First-principles data

With PET-OMat-S (machine-learned potential), we obtain for MnMo5Ru2C4N4 (space group Cm) (middle pair) (remark: doubtful: the cells may differ in a second way, such as a distortion that only some of them made, so their differences needn't come from the stated change) an interaction energy of the pair (negative for attraction) of -0.397 eV.
Calculations on the (100) surface of Fe2CoPdNi2 (space group C2/m) (3.8 Å film) with GGA-PBEsol yield a surface energy of 2.49 J/m².
Calculations on Y2TiMnGa2B (space group Cm) with r²SCAN+rVV10 yield a formation energy of -0.47 eV per atom.
With GGA-PBEsol, we obtain for Sb substituting for Nb (site 3 of 4) in Ta3Nb4CN6 (space group I4mm) (25% Sb) a density of states within about 0.4 eV of the Fermi level of 0.445 states/eV per atom.
Calculations on B substituting for N in NbCrN (space group P4/nmm) (1 in 8) with r²SCAN+SOC yield a substitution energy of 2.26 eV.
Calculations on Sc<sub>4</sub>Pd<sub>2</sub>CuIn(10-10) surface (space group R-3m) (6.8 Å film) with r²SCAN yield a work function of 3.48 eV.
Calculations on a neutral native manganese interstitial in ZnMn<sub>3</sub>O<sub>7</sub> (space group R-3) (44-atom cell) with r²SCAN (remark: not the ground state) yield a largest shift of a host atom of 0.081 Å.
With r²SCAN, we obtain for a neutral manganese-on-molybdenum antisite defect in Mo<sub>2</sub>CrMn<sub>3</sub> (space group R-3m) (24-atom cell, from the pure elements) (remark: doubtful) a formation energy of -1.32 eV.